## amorphous Ga-Zn oxide (Ga:Zn = 2:1), O atom (bonded to 1 Ga and 2 Zn at 1.82 to 1.91 Å) (the lower in coupling of 2 such), defect-free, quenched sample 4
LAK on r²SCAN geometries results
remark: such values missed their lab check; a learned potential made the glass
C_Q(¹⁷O): 4.29 MHz

## gaseous Cr(C6H6)⁺, sextet, cation of: (benzene)chromium
ωB97X-D3(BJ) results
Hirshfeld charge on Cr: 0.55 e
Hirshfeld charge on the benzene ligand: 0.45 e
Hirshfeld atomic spin population of chromium: 4.76
Hirshfeld spin population on the benzene ligand: 0.24

## B adsorbed on Si-terminated ZrSi$_{2}$(021), a, b, c with c < a < b, 1.6 atoms of B per nm², most favourable site
rev-vdW-DF2 results
maximum host-atom displacement: 0.16 angstrom
E$_{strain}$(host): 0.17 eV

## AlN(10-10), with one OH on each top Al and one H on each top N, band of the bend of OH bonded to Al and Hf (the lower in wavenumber of 2 such; one mode per cell) at the reacting site after the step O-H* + HfCl4 → O-HfCl3* + HCl, 0.9 nm² cell
rev-vdW-DF2 results
remark: the product may have lower forms; less sure, as it couples to atoms that were held
harmonic wavenumber: 655 cm⁻¹

## an extra Ni atom in amorphous SiO2 with one OH group to six Si, charge 0, mean over cells' lowest sites
r²SCAN results
remark: this method missed its lab check; the glass is a bond-switching model
d$_{NN}$ of Ni: 1.61 angstrom

## monoclinic ZrO$_{2}$ in No. 14, Ga–Si complex (Ga$_\text{Zr}$–Si$_\text{Zr}$), charge 0, spin 1/2, about C1 symmetry, nucleus: Zr with 7 O at 2.06 to 2.22 Å, 2.22 Å from the atom with the most spin
r²SCAN on HSE06 geometries results
remark: a lower, rearranged state exists; the isotropic part lacks core polarization; in a test radical the isotropic part was over 25% off the all-electron value
axial hyperfine parameter b of ⁹¹Zr (defined by A∥ = a + 2b): 0.69 MHz

## ZB InP, Si–vacancy complex (Si$_\text{In}$–V$_\text{P}$), charge +1, spin 1/2, about Cs symmetry, nucleus: In with 4 P at 2.54 to 2.60 Å, 4.02 Å from the atom with the most spin
PBEsol on HSE06 geometries results
remark: the isotropic part lacks core polarization
indium-115 isotropic HFC constant: 178 MHz
axial component of the ¹¹⁵In hyperfine tensor, (A∥ − a$_{iso}$)/2: 12.6 MHz

## interstitial O near the HfO$_{2}$/Si(001) interface, interface 2, lower Si (001) face/HfO$_{2}$, 0.9 Å on the Si side, 2 Si coordination for charge 0, 2 Si coordination for charge -2
HISS results
remark: one site in one model; its rebonding leaves an atom further out short of a bond; the defect moves or rebonds away from this site; the same calculation in HSE06 missed its lab check
effective correlation energy U_eff at charge state -1: -4.49 eV

## C-type Sc$_{2}$O$_{3}$, N interstitial, μ$_{i}$ = μ$_{i}$(pure element) for every species
rev-vdW-DF2 with HSE06 band edges results
remark: a lower state may be missing; not checked against measurements
defect formation energy with E$_{F}$ halfway between the VBM and CBM: 3.93 eV
favored charge state for the Fermi level at the gap center: -1 e

## low quartz (SiO$_{2}$), P–H complex (P$_\text{Si}$–H$_\text{i}$), total magnetization (μB): 1 for q = -1, 0 for q = -2, metastable minimum for q = -2
DD-r²SCAN results
remark: one charge is never the lowest (negative U); the pair isn't bound at some charges
configuration-coordinate difference ΔQ between the q = -1 and q = -2 equilibrium geometries: 6.72 amu^½ Å
largest single-atom relaxation between charge states -1 and -2: 0.85 angstrom

## amorphous indium gallium zinc oxide with an atomic ratio of In:Ga:Zn = 2:2:1, O atom (neighbours Ga at 1.87 Å (which has 4 O), Zn at 1.97 Å (4 O), Zn at 2.07 Å (5 O), In at 2.36 Å (6 O)), defect-free, melt-quenched sample 7, broadened by 1 eV, energy scale aligned to the experimental peak of ZnO
r²SCAN with a full core hole results
remark: such values missed their lab check; a learned potential made the glass
photon energy at which the O K-edge absorption cross section first reaches 0.25 Mb: 532.57 eV
O K-edge absorption centroid position in the 528–548 eV window: 538.24 eV
O K-edge absorption peak energy (single peak): 536.9 eV

## substitutional Cl on the Co site at the coincidence-site interface of Si-terminated CoSi$_{2}$(111) and elemental Ti(0001), 1 solute per 0.86 nm², 7:12 surface unit cell match, twist angle 10.9°, Ti strain -2.2% and -2.2%
r²SCAN results
remark: not checked against measurements; an idealized interface, with no sites tried inside the Ti; the partner has distorted; a lower, rearranged form isn't counted; may depend strongly on the coverage; the host has moments that may be an artifact; the interface was relaxed in a higher electronic state
E$_{seg}$,min (from a substitutional site in bulk CoSi$_{2}$, negative if bound): -0.44 eV

## periclase (MgO), Ga–N complex (Ga$_\text{Mg}$–N$_\text{O}$), charge 0, atom: Mg with 1 N at 2.09 Å and 5 O at 2.10 to 2.14 Å, 2.1 Å from the defect
r²SCAN ΔSCF results
remark: such values missed their lab check, which had only other elements; the frozen core may make Mg's shifts 10 to 20% too large
E$_{B}$(Mg 2p) − E$_{B}$(Mg 2p, perfect crystal): -0.44 eV
Mg 2p initial-state CLS vs. defect-free bulk: -0.34 eV
final-state relaxation contribution to the Mg 2p BE shift from the perfect-lattice value: -0.10 eV

## bare HfO$_{2}$(-111) (monoclinic), reaction InMe2* → InMe* + Me* (further dissociation; following InMe3 → InMe2* + Me*; the grafted In is bonded to two O of the surface), simulation box cross-sectional area: 1.31 nm2
r²SCAN+rVV10 results
d(C–Hf) of the new bond in the product: 2.39 angstrom

## TiCl4 adsorbed on Si-terminated C54-TiSi2(111) precovered with 8.8 CH3 per nm², 1.36 nm² cell
r²SCAN+rVV10//rev-vdW-DF2 results
remark: the same calculation in rev-vdW-DF2 missed its lab check on clean surfaces; the surface itself rearranges; an adsorbed state may be short-lived; may include a further rebuilding of the surface; it binds differently on the clean surface
adsorption energy difference from the bare surface (positive if weaker): 0.19 eV

## Si(110):H (one H per top Si atom) plus 1.6 nm⁻² of extra H, recoil ejection of H from the surface, 3.901 eV H recoil perpendicular to and away from the surface, outermost site, 1 H–Si surface bond, cell area 1.25 nm², 0 K, one run
r²SCAN molecular dynamics results
H restoring force (t = 2.07 fs): 2.85 eV/Å
H restoring force (t = 4.69 fs): 2.49 eV/Å
H restoring force (t = 8.47 fs): 0.94 eV/Å
H restoring force (t = 13.69 fs): 0.42 eV/Å